Calculated properties

1. Al(CH2CHCH2)(C2H5)* on Al/Rh-terminated RhAl(110): optB88-vdW//rev-vdW-DF2 (remark: the same calculation in rev-vdW-DF2 missed its lab check; a bond is so stretched that an adsorbate may be little more than its pieces) energy of formation from Al(s), CH4(g) and H2(g) 2.27 eV
2. gas-phase dissociation Sc(SiMe3)Cl2⁻ → ScCl2 + SiMe3⁻: ωB97M-V//ωB97X-D3(BJ) (remark: not checked against measurements) dissociation energy at 0 K 3.10 eV
3. interstitial H in amorphous In-Ga-Zn oxide (In:Ga:Zn = 1:3:6), charge -1, as a hydroxyl whose O is bonded to Ga at 1.88 Å, Zn at 2.03 Å, with the next O 1.96 Å from H: r2SCAN (remark: a learned potential made the glass; this method's wavenumbers just missed their lab check) harmonic O–H stretch wavenumber 3355 cm^-1, oxygen–hydrogen bond length 0.985 angstrom, QB(H) 0.60 e
4. amorphous ZrO2, one H2O molecule, at one cell's lowest site, centred 1.95 Å from the nearest atom of the undisturbed glass, closest contact H to O 1.36 Å: PBE0-D3(BJ) on r2SCAN+rVV10 geometries (remark: not checked against measurements; a learned potential made the glass; bonds of the glass change; for the intact gas, which may also react with the glass) E(host + dissolved gas) − E(host) − E(free gas) -0.40 eV
5. elementary step *SiI2N(C(CH3)(NCH(CH3)2))(CH(CH3)2) → *iPr-amd + *SiI2 on CoSi(100) (Co/Si-terminated), iPr-amd: N,N'-diisopropylacetamidinate: RPBE//rev-vdW-DF2 (remark: the barrier may be too low, as DFT didn't follow the whole path) reaction barrier measured from the adsorbed reactant 0.28 eV
6. amorphous In-Ga-Zn oxide (In:Ga:Zn = 2:1:3), O atom (bonded to 2 In and 1 Zn; to 2 In and 2 Zn without the defect; 2.73 Å from the defect) at an O vacancy holding two H (charge 0; as two H on metals; the missing O was bonded to 1 In, 1 Ga and 2 Zn; nearest metals Ga at 1.9 Å, Zn at 2.1 Å, Zn at 2.1 Å, In at 2.4 Å and Zn at 3.3 Å): HSE06 on r2SCAN geometries (remark: such values missed their lab check; a learned potential made the glass) C_Q(¹⁷O) 5.19 MHz
7. gas-phase reaction Al(CH3CH(CH3)O)(CH3)2 + Si(NH2)4 → Al(NHSi(NH2)3)(CH3)2 + CH3CH(CH3)OH, second reactant: a molecular model of an amino group; surface modeled: silicon nitride: transition-state theory with Eckart tunneling on ωB97M-V//ωB97X-D3(BJ) (remark: not checked against measurements; overstated, as the saddle lies below the reactants) common logarithm of the high-pressure limiting rate coefficient in cm³ molecule⁻¹ s⁻¹ at 100 °C -12.5, common logarithm of the high-pressure limiting rate coefficient in cm³ molecule⁻¹ s⁻¹ at 200 °C -13.3, common logarithm of the high-pressure limiting rate coefficient in cm³ molecule⁻¹ s⁻¹ at 300 °C -13.8, common logarithm of the high-pressure limiting rate coefficient in cm³ molecule⁻¹ s⁻¹ at 400 °C -14.1
8. a-InGaZnO4 with OH coverage of 6.9 nm⁻², Si atom (bonded to 3 C, and to O of the surface) of intact adsorbed SiMe3Cl, adsorption density 0.86 nm⁻²: PBEsol ΔSCF on r2SCAN+rVV10 geometries (remark: its lab check passed, but had no case like this; one small patch, and a learned potential made the glass; the surface is metastable, as it has a lower form; partly dissociated, with a bond stretched by over 18%; at best metastable, as a reacted form is lower) Si 2p3/2 binding energy (referenced to the vacuum level of the adsorbate-free surface, calibrated to one measured line) 105.66 eV